Calculated properties

[r2SCAN meta-GGA] monoclinic Fe₃Mn₂(311) surface [C2/c]: surface energy γ = 1.81 J/m2
[HSE06 hybrid DFT] orthorhombic Ti₅Bi₄Sr₂O₁₈ [Aea2]: net magnetization = 0.00 Bohr magnetons per atom
[Boltzmann equation in the hybrid HSE06, with Hg's mass set to 65.4] CuHg2GaS4 [I-4], temperature: 300, mass of: Hg, mass: 65.4: orientationally averaged κph at T = 300 K from the BTE with HSE06 force constants and an artificial mass for one element = 2.89 W/m-K, largest principal value of the HSE06 BTE lattice thermal conductivity tensor at 300 K after mass substitution on one element = 2.92 W/m-K, smallest eigenvalue of κ_lat (HSE06, phonon BTE, T = 300 K, one element's mass altered) = 2.83 W/m-K, κph along the most conductive direction divided by κph along the least conductive at 300 K (Peierls–Boltzmann equation, HSE06, one element's mass artificially changed) = 1.03, average isotopically pure lattice thermal conductivity at 300 K (BTE, HSE06, atomic mass of one element changed) = 2.89 W/m-K, mean relative phonon linewidth at 300 K (BTE, HSE06, one element's mass changed) = 4.17 %
[r2SCAN+rVV10] Cs2TiSe4 [C2/m], (11-1) surface: surface energy γ = 0.20 J/m2
[r2SCAN meta-GGA] trigonal Nb₂Mn₂Zn₂O₉ [P-3c1]: E_form = -2.33 eV per atom
[r2SCAN+rVV10] α-iron(III) fluoride: site magnetic moment (max.) = 3.98 μ_B, saturation magnetic polarisation Js = 0.00 T, energy of the lowest non-ferromagnetic order relative to the ferromagnetic state = -180 meV per magnetic atom; vs experiment: ordered moment 4.45 μB (rhombohedral, for Fe, neutron diffraction), saturation magnetisation 0.004 T (300 K)
[r2SCAN meta-GGA] tetragonal ordered Mg₀.₂Hg₀.₈Te [I-4]: volumetric mass density = 6.94 g/cm³, formation energy with respect to competing phases = 10 meV/atom, energy of cohesion = 1.85 eV per atom
[r2SCAN meta-GGA] tetragonal ordered In₀.₅Al₀.₅Te(110) surface [I4/mcm] (remark: may be polar): surface energy γ = 0.40 J/m2
[DFT (PBEsol)] orthorhombic ZnSr₂S₃ [Pnma]: bulk elastic modulus = 54 GPa
[r2SCAN, for the best-conducting or the mean polarisation] orthorhombic GaPd₂Te [Pmmn] (remark: above a zero of ε1 at 2.49 eV that is too damped to count): ħω_p of the lowest plasmon (most conductive polarisation or polarisation average) = 16.15 eV
[r2SCAN meta-GGA] MgZr5N6 [C2/m]: r2SCAN superconducting gap anisotropy on the Fermi surface = 41 %, clean-limit coherence length (r2SCAN) = 95 nm, clean-limit London penetration depth (r2SCAN) = 44 nm, λ⟨ω²⟩ (r2SCAN) = 1089 meV², logarithmic moment ω_log of the Eliashberg spectral function at the r2SCAN level = 32.8 meV, Jd (clean limit) = 54 MA/cm²
[r2SCAN, with independent particles] monoclinic Ti₂PbO₅ [C2], gap: own: largest principal static electronic refractive index n(0) = 2.51, oscillator energy in the single-oscillator model of refractive index dispersion = 5.8 eV
[r2SCAN+rVV10] tetragonal BiCa₂F(001) surface [P4/nmm]: surface energy γ = 0.58 J/m2
[r2SCAN meta-GGA] tetragonal Ga₅CoTi(100) surface [P4/mmm], spin polarisation off: surface energy γ = 1.15 J/m2
[r2SCAN meta-GGA] Mg7SiN6 [Ibam], (112) surface: surface energy γ = 1.54 J/m2
[HSE06 hybrid DFT] hexagonal TbKO₂ [P6₃/mmc] (remark: 4f levels left out): theoretical bandgap energy = 5.60 eV
[r2SCAN meta-GGA] tetragonal CuKO(110) surface [I4/mmm]: E_vac − E_VBM = 2.74 eV
[r2SCAN, for the best-conducting or the mean polarisation] tetragonal Al₅Mn₃ [I4/mmm] (remark: above a zero of ε1 at 0.61 eV that is too damped to count): ħω_p of the lowest plasmon (most conductive polarisation or polarisation average) = 17.42 eV
[an optimally tuned hybrid (PBE-based)] GeAs4Te7 [P-3m1]: tuned short-range Hartree–Fock exchange fraction = 18.7 %, mean-square spread of the Wannier orbital chosen for optimal tuning = 7.13 Å²
[r2SCAN+rVV10] In3SbS6 [P21/m]: mean atomic volume = 23.0 Å^3/atom
[Boltzmann equation in r2SCAN] tetragonal ordered Mg₀.₅Zn₀.₅Te [P-4m2]: fractional contribution of intermode tunnelling to κph at T = 300 K from the phonon Boltzmann equation in r2SCAN = 0.00 %, ratio of maximum to minimum directional lattice thermal conductivity at 300 K from the Boltzmann transport equation with the r2SCAN functional = 1.18, minimum over directions of the lattice thermal conductivity κl at 300 K from r2SCAN Boltzmann transport = 10.63 W/m-K, average relative linewidth ⟨Γ/ω⟩ at 300 K from the r2SCAN phonon Boltzmann equation = 0.80 %, r2SCAN direction-averaged lattice thermal conductivity κL at 300 K = 11.9 W/m-K
[AMSET without the carriers' screening of phonons (r2SCAN's bands fitted to HSE06's, with spin-orbit coupling)] tetragonal Ga₄GeSb₂Se [I-4], temperature: 600, bands: hse06, carriers: electrons, doping: 19: ratio of POP to total scattering rate for electrons in the pristine crystal at T = 600 K = 84 %, intrinsic electron–polar-phonon scattering rate at 600 K = 15.7 per ps, AMSET-predicted Seebeck coefficient α at 600 K for 10¹⁹ cm⁻³ electron doping = -225 uV/K
[r2SCAN meta-GGA] RhAuBi2 [P-3m1]: mean atomic volume = 23.4 Å^3/atom
[r2SCAN+rVV10] tetragonal BiSc₂(001) surface [P4/nmm]: work function = 3.03 eV
[r2SCAN meta-GGA] cubic Ir₂Ca₂O₇ [Fd-3m]: mean atomic volume = 12.0 Å^3/atom
[Meep, on r2SCAN with the gap of HSE06] Ba2Ti6O13 [C2/m]: WGP extinction ratio at 248 nm = 11.1 dB, transmittance of the wire-grid polariser at a wavelength of 248 nm = 67 %
[HSE06 hybrid DFT] AgZn2BO4 [I-42m]: theoretical bandgap energy = 2.13 eV
[r2SCAN meta-GGA] rhombohedral MoMg₃O₆ [R-3]: volumetric mass density = 4.07 g/cm³, formation energy with respect to competing phases = 61 meV/atom, energy of cohesion = 5.40 eV per atom
[r2SCANh] triclinic mercury(II) tellurite [P-1]: net magnetization = 0.00 Bohr magnetons per atom
[r2SCAN meta-GGA] tetragonal AlBe₂Ir₂ [P4/mbm]: net magnetization = 0.00 Bohr magnetons per atom
[OFR2] rhombohedral GaFe₄V₃ [R-3m]: theoretical bandgap energy = 0.00 eV
[Boltzmann equation in r2SCAN+rVV10] LiSnN [P63mc]: fractional contribution of intermode tunnelling to κph at T = 300 K from the phonon Boltzmann equation in r2SCAN = 1.88 %, ratio of maximum to minimum directional lattice thermal conductivity at 300 K from the Boltzmann transport equation with the r2SCAN functional = 2.37, minimum over directions of the lattice thermal conductivity κl at 300 K from r2SCAN Boltzmann transport = 4.12 W/m-K, average relative linewidth ⟨Γ/ω⟩ at 300 K from the r2SCAN phonon Boltzmann equation = 5.35 %, directionally averaged lattice thermal conductivity κL at 300 K from the r2SCAN phonon BTE = 7.88 W/m-K, r²SCAN+rVV10 κl,avg at T = 300 K and grain size d = 20 nm = 3.06 W/m-K